Simulation summary

[HSE12s] ordered Hg0.5Mg0.25Zn0.25Se (I-4, No. 82): effective mass of electrons = 0.12 m_e
[SCAN+rVV10] AsSSc (P4/nmm, No. 129), (100) surface plane, 9.1 Å thick film: calculated bandgap energy = 0.0 eV
[PBEsol+SOC] radium lanthanum osmium oxide (Ra2LaOsO6) (Fm-3m, No. 225), (110) surface plane, 6.1 Å thick film (remark: not the ground state): electron affinity = 2.7 eV
[PBEsol] Ti-W-Mn compound TiWMn4 (F-43m, No. 216), neutral interstitial H atom, supercell of 24 atoms: electronic density of states near the Fermi level (within about 0.4 eV) = 1.343 states/eV per atom
[r²SCAN+SOC] lanthanum tin antimonide (La6SnSb) (P4/mmm, No. 123), neutral vacancy on the Sb sublattice, supercell of 32 atoms: electronic density of states near the Fermi level (within about 0.4 eV) = 1.196 states/eV per atom
[HSE06] GeNi3Se4 (I-42m, No. 121), (100) surface plane, 5.4 Å thick film: E_vac − EF = 5.2 eV
[DD-r²SCANH] Sc6WO12 (R-3), Na substituting for Sc, 16.7% Na (remark: doubtful): calculated largest gap near EF = 2.485 eV
[r²SCAN+rVV10] Mo-Ir-Al compound MoIr2Al8 (Immm, No. 71), neutral Al-on-Ir antisite, pure-element reservoirs, 44-atom supercell: formation energy = 4.4 eV
[PBEsol] Ti2Ta, (10-11) film, about 9 Å thick: E_vac − EF = 4.5 eV
[PET-OMat-S (machine-learned potential)] GeLaPRu2 (I4mm, No. 107), neutral vacancy on the Ru sublattice, pure-element reservoirs, 25-atom supercell: formation energy = 1.6 eV
[HISS] strontium zinc silicide (SrZn4Si3) (P4/mmm, No. 123): electronic density of states near the Fermi level (within about 0.4 eV) = 0.157 states/eV per atom
[r²SCAN+SOC] ytterbium nickel borocarbide (YbNi2B2C) (I4/mmm, No. 139): electronic density of states near the Fermi level (within about 0.4 eV) = 1.572 states/eV per atom
[HSE06] Mg2GaGe (P21/m), neutral Ga interstitial, 32-atom cell, from the pure elements (remark: doubtful: it includes the strain energy of another functional's geometry): formation energy = 1.5 eV
[r²SCAN+D3(BJ)] Cl4Hf2S3Te (Cm, No. 8): effective mass of electrons = 0.87 m_e
[LDA] CGeTi2 (R-3m, No. 166), neutral C self-interstitial, supercell of 28 atoms: electronic density of states near the Fermi level (within about 0.4 eV) = 0.527 states/eV per atom
[PET-OMat-S (machine-learned potential)] As3Sb2TeY6 (P-1, No. 2), Mo substituting for Sb, 1 of 6 replaced: energy of substitution = 5.9 eV
[r²SCAN+rVV10] ruthenium tribromide (RuBr3) (P6_3/mcm, No. 193), neutral interstitial Cu atom, supercell of 24 atoms: greatest distance moved by any host atom = 0.037 angstrom
[HSE12] Fe4GaAl5 (P4/mmm), (110) surface, 6.2 Å film: electronic density of states near the Fermi level (within about 0.2 eV) = 0.169 states/eV per atom, spin polarization around the Fermi energy = -19.71 %, highest spin magnetic moment among all atomic sites = 2.929 μB
[PET-OMat-S+D3(BJ) (machine-learned potential)] Mg3CdO4 (Pmn21), Ga substituting for Mg (site 1 of 2), 1 in 12: energy of substitution = 2.1 eV
[r2SCAN] cadmium tin selenide (CdSnSe2) (P-1, No. 2): lattice constant a = 4.143 angstrom, lattice parameter b = 7.177 angstrom, length of lattice vector c = 10.92 angstrom
[r2SCAN] V2Al3 (P4132): electronic density of states near the Fermi level (within about 0.4 eV) = 0.776 states/eV per atom
[HSE06] In-Ga-Bi compound In6GaBi2 (C2/m, No. 12), (110) surface plane, 9.3 Å thick film: electronic density of states near the Fermi level (within about 0.2 eV) = 0.367 states/eV per atom
[PBEsol] Fe-Ir-Rh compound FeIr2Rh (Pmm2, No. 25) (remark: not the ground state): electronic density of states near the Fermi level (within about 0.2 eV) = 1.167 states/eV per atom, average vF = 3.379 10⁵ m/s, spin polarization around the Fermi energy = -10.47 %, Hill shear modulus = 165.1 GPa, Hill Young's modulus EH = 413.8 GPa, highest spin magnetic moment among all atomic sites = 2.376 μB
[HSE06] Pt-Pd compound PtPd5 (C2/m, No. 12), (010) surface plane, 16.5 Å thick film: electronic density of states near the Fermi level (within about 0.2 eV) = 1.304 states/eV per atom